First-principles data

Task: estimate the vdW-DF3-opt2 result for Ca1 O2 Pb1 S2 Zn2 (No. 156).
Answer: volume 18.2 Å³/atom

Task: estimate the r2SCAN result for C2 Ca1 Co1 Cr1 (No. 119).
Answer: volume 12.3 Å³/atom

Task: estimate the MACE-MPA-0 (machine-learned potential) result for Sc3HfZn4 (P4/mmm).
Answer: volume 18.4 Å³/atom

Task: estimate the r2SCAN result for RuCo3NiAg3 (P1) (P1 order with 40% unlike pairs) (remark: doubtful).
Answer: volume 13.8 Å³/atom

Task: estimate the MS0 result for SrFe2Se6 (P-31m) (remark: doubtful).
Answer: volume 23.9 Å³/atom

Q: What does MACE-MPA-0 (machine-learned potential) give for ordered Mg0.2Cd0.4Zn0.4O (No. 20)?
A: The volume is 14.1 Å³/atom.

Q: What does EAM (force field) give for Au3 Ni5 (No. 65)?
A: The volume is 13.3 Å³/atom.

Q: What does PET-OMAD-S (machine-learned potential) give for Sn2Ge13Si (P3m1)?
A: The volume is 24.0 Å³/atom.